tetragonal (P42/nmc) Hf0.5Zr0.5O2 with Ba on 6.25% of the cation sites and compensating vacancies on 3.12% of the O sites, clamped to the polar phase's (001) plane at -2% biaxial strain, in its own lowest orientation, one quasi-random Hf15Zr15Ba2O62 cell | LDA (remark: the same calculation in r2SCAN+rVV10 missed its lab check; the tetragonal cell is distorted, and is tetragonal only on average) | total energy relative to the ferroelectric orthorhombic (Pca2_1) film: -9.8 meV per formula unit
bond cleavage in SiH2I2* forming SiH2I* + I* on Si-terminated tetragonal MoSi2(112) after preadsorption of 5.6 I atoms nm⁻², 1.24 nm² of surface per periodic cell | rev-vdW-DF2 (remark: this method missed its lab check on clean surfaces' barriers; the barrier may be far too high, as the path may not begin at the reactant's lowest pose; the surface itself rearranges; the layer rearranges into a higher form than its reference, and a lower one may exist; the search may have missed a lower arrangement of the layer) | transition-state energy referenced to the vapor-phase reactant: 0.76 eV